HSE06 predicts that Al on Si's site with added H near the interface of nitrided SiO2 on the polar faces of 4H-SiC (0.5 Å into the 4H-SiC from interface 1, the Si face, (0001), of 4H-SiC against nitrided SiO2) (remark: one site in one model; its depth differs with its charge) has a total spin moment in charge state 0 of 0.00 μB.